Computed values

Formula & Symmetry & Functional & Remark & Electron effective mass m* [m₀] \\
\hline
SrC$_{2}$N$_{2}$Se$_{2}$ & C2/c & GGA-PBEsol & doubtful & 1.49 \\